Crystal & Symmetry & System & Theory & Remark & Result \\
\hline
K$_2$AuCl$_4$ & P4/mmm & - & r2SCAN meta-GGA & - & enthalpy of formation -1.5 eV per atom \\
Cs$_2$LiAlF$_6$ & P$\bar{3}$m1 & - & DFT-LDA & - & enthalpy of formation -3.4 eV per atom \\
Ni$_2$AuGa & P4/mmm & +1.2% (001) biaxial strain & PET-OMat-S (machine-learned potential) & - & min. optical phonon freq. at Γ (imag. as negative) 86.78 cm-1 \\
Ba$_3$WO$_6$ & C2/m & - & PET-OMat-S (machine-learned potential) & - & cell volume per atom 18 A^3/atom \\
Sn$_3$Ge$_2$C & I$\bar{4}$m2 & +2% uniaxial strain parallel to [001] & optB88-vdW & - & calculated energy band gap 0.0 eV \\
Zn$_4$CdS$_2$Te$_3$ & Cm & - & PET-MAD-S 1.6 (machine-learned potential) & - & cell volume per atom 26 A^3/atom \\
HfZr2SiC4 & P3m1 & - & DFT (PBEsol) & - & enthalpy of formation -0.1 eV per atom \\
MgLaCoAl$_2$ & P4/mmm & - & DFT-LDA & - & DOS near E$_F$ (about ±0.2 eV) 0.306 states/eV per atom \\
Li3SbS4 & P-43m & +1% biaxial strain in the (001) plane & r2SCAN meta-GGA & - & cell volume per atom 22 A^3/atom \\
ordered Ge$_{0.5}$Si$_{0.5}$C & P$\bar{6}$m2 & +1.5% uniaxial strain parallel to [1$\bar{1}$00] & rev-vdW-DF2 & without LO-TO splitting & ω$_{max}$(Γ) 895 cm-1 \\
Mn$_2$FeRu & Pmm2 & at 4 GPa & r²SCAN+SOC & - & DOS near E$_F$ (about ±0.2 eV) 1.092 states/eV per atom \\
InB$_3$N$_4$ & P$\bar{4}$3m & +2% (111) biaxial strain & TASK & - & calculated direct band gap 4.281 eV \\